First-principles data

Within optB88-vdW, a neutral hydrogen interstitial defect in Al6 Ge2 Pd1 (No. 157) (27-atom supercell) is found to have a D(E) averaged from about 0.4 eV below to about 0.4 eV above EF of 0.287 states/eV per atom.

Within r2SCAN+SOC, a zirconium-for-scandium substitution in Pt3 Rh1 Sc3 (No. 148) (16.7% Zr-doped) is found to have a D(E) averaged from about 0.4 eV below to about 0.4 eV above EF of 0.494 states/eV per atom.

Within LDA, In4 Mg1 S8 Sn1 (No. 160) is found to have a D(E) averaged from about 0.4 eV below to about 0.4 eV above EF of 0.207 states/eV per atom.

A palladium-for-niobium substitution in 1T-NbS2 (No. 164) (substituted fraction x = 1/9) was studied in r2SCAN+D3(BJ), where its D(E) averaged from about 0.4 eV below to about 0.4 eV above EF equals 0.504 states/eV per atom.